| crystal | space group | system | functional | remark | result |
|---|---|---|---|---|---|
| Mn2CoSi | I4/mmm | - | DFT (PBEsol) | doubtful | density of states within about 0.4 eV of the Fermi energy 0.667 states/eV per atom; spin polarization near the Fermi level 72.69 %; maximum site-projected spin moment 2.619 μ_B |
| tetragonal ZnCuS₂ | P4̄m2, No. 115 | - | DFT-LDA | doubtful: the average over energy may be far from the value at the Fermi level itself, and can even change the other way | density of states within about 0.4 eV of the Fermi energy 0.569 states/eV per atom |
| Pd3Pt3NiSn | Amm2 | - | r2SCAN meta-GGA | doubtful: the average over energy may be far from the value at the Fermi level itself, and can even change the other way | density of states within about 0.4 eV of the Fermi energy 1.219 states/eV per atom |
| trigonal Sr₃Fe₂SnO₉ | P3̄, No. 147 | - | r2SCAN meta-GGA | - | density of states within about 0.4 eV of the Fermi energy 0.085 states/eV per atom; maximum site-projected spin moment 3.365 μ_B |
| tetragonal MgSc₂Pt₂ | P4/mbm, No. 127 | - | optPBE-vdW | - | density of states within about 0.4 eV of the Fermi energy 0.749 states/eV per atom |
| rhombohedral Ta₂VMo₃ | R3̄m, No. 166 | - | HSE06 hybrid DFT | - | density of states within about 0.4 eV of the Fermi energy 0.502 states/eV per atom |
| Zr5C3N2 | R-3m | neutral N vacancy, 40-atom cell | DFT (PBEsol) | - | density of states within about 0.4 eV of the Fermi energy 0.230 states/eV per atom |
| orthorhombic Sc₅Ga₂Sn | Fmmm, No. 69 | Sc_Ga⁰ defect, cell size N_atoms = 32 | DFT-LDA | - | density of states within about 0.4 eV of the Fermi energy 1.194 states/eV per atom |
| cubic HfPdAgAl | F4̄3m, No. 216 | - | r2SCAN+SOC | - | density of states within about 0.4 eV of the Fermi energy 0.379 states/eV per atom |
| monoclinic Hf₃ZrN₂ | C2/m, No. 12 | F_N defect (next to 4 Hf and 2 Zr), substituted fraction x = 1/12 | r2SCAN meta-GGA | - | density of states within about 0.4 eV of the Fermi energy 0.578 states/eV per atom |
| Ti3B4 | Immm | - | HSE06 hybrid DFT | - | density of states within about 0.4 eV of the Fermi energy 0.251 states/eV per atom |
| MgZn2-type ScTc₂ | - | V_Sc⁰ defect, cell size N_atoms = 36 | HSE06 hybrid DFT | - | density of states within about 0.4 eV of the Fermi energy 0.645 states/eV per atom |
| orthorhombic In₃GaTe₄ | Cmmm, No. 65 | - | vdW-DF2 | - | density of states within about 0.4 eV of the Fermi energy 0.433 states/eV per atom |
| bcc molybdenum | - | - | HSE06 hybrid DFT | - | density of states within about 0.4 eV of the Fermi energy 0.492 states/eV per atom |
| monoclinic LaScZn₈Ga₄ | C2/m, No. 12 | - | SOGGA | - | density of states within about 0.4 eV of the Fermi energy 0.314 states/eV per atom |
| monoclinic AuO | C2/c, No. 15 | V_Au⁰ defect (next to 4 O), cell size N_atoms = 32 | DFT (PBEsol) | - | density of states within about 0.4 eV of the Fermi energy 0.305 states/eV per atom |